Computed values

| crystal | space group | system | experiment | method | remark | result |
|---|---|---|---|---|---|---|
| cubic perovskite SrNbO3 | Pm-3m | at 10 GPa | SrNbO3 (cubic perovskite, Pm-3m) at ambient pressure: a = 4.023 Å | r2SCAN | - | lattice constant a 3.975 Å; density 6.043 g/cm³; mean distance to the nearest neighbour 2.152 Å; shortest distance from O to its first shell of neighbours 1.987 Å; longest distance from O to its first shell of neighbours 1.987 Å; change in volume -4.653 % |
| WAlInO6 | P-31c | +1.2% (11-20) biaxial strain | - | MACE-MPA-0+D3(BJ) (machine-learned potential) | - | energy relative to the unstrained cell 2.742 meV/atom; mean in-plane stress, positive in tension 3.210 GPa |
| CsCl-type AlCo | - | - | - | MS2 | doubtful: it includes the strain energy of another functional's geometry | energy relative to the P213 structure -203.6 meV/atom |
| SnMgCl6 | R-3 | - | - | r2SCAN | - | elastic constant C13 21.43 GPa; elastic constant C33 69.39 GPa; elastic constant C44 25.98 GPa; longitudinal speed of sound in a polycrystal 4.311 km/s; transverse speed of sound in a polycrystal 2.603 km/s; elastic Debye temperature 298.5 K |
| Ca2SeF2 | P-3m1 | in the Ca2SF2 lattice | - | TASK | doubtful | hole mass (harmonic mean over directions) 0.920 m_e |
| GaCu2Hf2SiAs2 | P-4m2 | - | - | PBEsol | without LO-TO splitting | top optical phonon 282 cm-1 |
| Cd2Hg3S2Se3 | Cm | - | - | r2SCAN | - | volume 27.9 Å³/atom |
| NaLa2TaO6 | P21/c | - | - | TASK | - | calculated smallest direct gap 5.329 eV |
| Ru4IrCo | P3m1 | -2.4% uniaxial strain along [11-20], other dimensions held | - | vdW-DF2 | - | density of states within about 0.2 eV of the Fermi level 0.891 states/eV per atom; spin polarisation near the Fermi level -3.19 %; largest spin moment on one atom 1.212 μB |
| RhAuRb2F6 | Fm-3m | - | - | HSE06 | - | calculated smallest direct gap 2.931 eV; hole mass (harmonic mean over directions) 1.103 m_e |
| CrCoAl | I4mm | - | - | r2SCAN | - | elastic Debye temperature 625.0 K |
| RuPdNi2B2 | Fmm2 | -2.4% biaxial strain in the (010) plane, other dimensions held | - | r2SCAN | - | energy relative to the unstrained cell 23.20 meV/atom; mean in-plane stress, positive in tension -16.29 GPa |
| CuPtIr2 | P4/mmm | - | - | rVV10 | - | elastic Debye temperature 321.6 K |
| TaMg2Se3 | P-3m1 | - | - | sX-LDA | - | calculated band gap 0.00 eV |
| Mg5AgIn | P4/mmm | - | - | GAM | - | volume 23.0 Å³/atom |
| MnGaCu2Se4 | I-42m | - | - | PBEsol | - | energy of formation -0.34 eV/atom |
| IrFe3 | Immm | - | - | RPA@PBEsol | doubtful: it includes the strain energy of another functional's geometry | energy of formation -0.13 eV/atom |
| Ba2Au4GaGe3 | P-4m2 | - | - | LDA | doubtful: it includes the strain energy of another functional's geometry | energy of formation -0.59 eV/atom |
| Ga2In2B4AsP7 | P1 | ordered, space group P1, 26% unlike pairs | - | HSE06 | doubtful: a label or description may not fit the structure that was computed | calculated smallest direct gap 0.985 eV; energy relative to the P1 order with 32% unlike pairs 11.58 meV/atom |
| CrGaInScO6 | R3 | - | - | r2SCAN | - | lattice constant a 5.188 Å; lattice constant c 14.04 Å; density 5.746 g/cm³; mean distance to the nearest neighbour 1.991 Å |
| SnCaSrGeSe4 | P1 | - | - | PET-OMAD-S (machine-learned potential) | - | energy of formation -1.13 eV/atom |
| Zn4MgSeTe4 | R3m | - | - | r2SCAN | - | energy of formation -0.69 eV/atom |
| AlZnIr2 | P4/mmm | - | - | r2SCAN | - | energy relative to the Fm-3m order 17.48 meV/atom |
| Nb2PdSe6 | C2/m | -1% (100) biaxial strain | - | r2SCAN | - | density of states within about 0.2 eV of the Fermi level 0.155 states/eV per atom |
| K2HgSiSe4 | I-42m | - | - | MACE-MPA-0+D3(BJ) (machine-learned potential) | - | energy of formation -0.81 eV/atom |
| Cu2K2STe | Amm2 | - | - | HSE06 | - | calculated smallest direct gap 2.533 eV; hole mass (harmonic mean over directions) 0.987 m_e |
| MoP2 | Cmc21 | +1.5% uniaxial strain along [100] | - | r2SCAN+D3(BJ) | - | density of states within about 0.2 eV of the Fermi level 0.167 states/eV per atom; energy relative to the unstrained cell 2.950 meV/atom; uniaxial stress, positive in tension 4.209 GPa |
| BaAuSn | P63/mmc | - | - | HSE06 | - | density of states within about 0.2 eV of the Fermi level 0.998 states/eV per atom |
| Al3PtNi4 | P4/mmm | - | - | HSE12 | - | calculated band gap 0.00 eV |
| C6H6In2F2O4 | P-1 | at 2 GPa | - | r2SCAN+D3(BJ) | doubtful | hole mass (harmonic mean over directions) 1.260 m_e |
| VCo2PdN | P4/mmm | - | - | PET-OMat-S (machine-learned potential) | - | lowest optical phonon at the zone centre (negative if imaginary) 32.75 cm⁻¹ |
| ScZrC4 | P6/mmm | in the ZrScB4 lattice | - | HSE06 | - | calculated band gap 0.00 eV |